Within HSE, a (010)-oriented surface of Nb1 Pt1 Si1 in Pnma, orthorhombic (5.7 Å slab) is found to have a density of states within about 0.2 eV of the Fermi level of 0.542 states/eV per atom.
Ni substituting for Ir (Ni_Ir) in Al4 Ir1 Si2 Y1 in P4/mmm, tetragonal (on 1 of 4 sublattice sites) was studied in GGA-PBEsol, where its substitution energy equals 1.07 eV.